Calculated properties

* copper gallium ditelluride (CuGaTe₂) (space group R3m, #160): r2SCAN+rVV10 spectral reflectance R(λ) at 450 nm 35 %, spectral reflectance R(λ) at 550 nm 31 %, spectral reflectance R(λ) at 633 nm 29 %, spectral reflectance R(λ) at 650 nm 29 %
* InPdLa (space group Pnma, #62): DFT-r2SCAN spectral reflectance R(λ) at 450 nm 49 %, spectral reflectance R(λ) at 550 nm 53 %, spectral reflectance R(λ) at 633 nm 54 %, spectral reflectance R(λ) at 650 nm 55 %